Calculated properties

Dy2CF2 in No. 164 by HSE06 (remark: 4f levels left out) → calculated electronic band gap 1.9 eV
La4Cu3Si3I in No. 187 by r²SCAN → calculated electronic band gap 0.0 eV
Nb2N3 in P-4m2 by a learned potential → MLIP-relaxed energy of the most stable alternative polymorph from a structure search relative to the MLIP-relaxed crystal -30 meV atom⁻¹
Pd6AsS in No. 5 by HSE06 → calculated electronic band gap 0.0 eV
Si4SeS7 in C2 by the study of doping limits (r2SCAN+rVV10, against HSE06's band edges) → p-type pinning energy relative to the VBM -0.74 eV, n-type doping limit (E_CBM − EF) -0.71 eV, max(n-type doping limit below CBM, p-type doping limit above VBM) -0.71 eV
K2LiGdH6 in No. 225 by r2SCAN+rVV10 → G 14 GPa, elastic modulus 35 GPa
Rb2O in P-3m1, (0001) surface by r2SCAN+rVV10 → IP 1.4 eV
CdBeSi2N4 in No. 82 by HSE06 → heat of formation -0.8 eV/atom
Cs3TiS3 in No. 2 by r²SCAN → volume per atom 36 Å³/atom
Cs2Pt2In in No. 72 by r2SCAN+rVV10 → heat of formation -0.1 eV/atom
ZnReSiO2N2 in P-4m2 by DD-r2SCANH with spin-orbit coupling → calculated electronic band gap 3.1 eV
Si4ON4H2 in No. 36 by r2SCAN+D4 → ρ_calc 2.43 g/cm^3, signed distance to the hull of all other phases (positive above) 12 meV atom⁻¹
Li3CuGaAl3Ge8N16(01-1) surface in No. 1 by r²SCAN → surface energy γ 1.8 J/m2
LiBa3LuSi2N6 in Cc by r²SCAN → magnetic moment per atom 0.0 μ_B/atom
Ba4ZnO(110) surface in No. 129 by PET-MAD, on structures that it relaxed and DFT didn't (remark: on (110), N next to Ba, H to Ba and O) → MLIP activation barrier Ea for dissociation of adsorbed NH3 at MLIP-optimized geometries 0.51 eV, transition-state energy ETS for dissociative adsorption of NH3 (ML force field for both relaxation and energies) -0.04 eV
CrTe16S7O56 in Pm by HSE06 → calculated electronic band gap 3.2 eV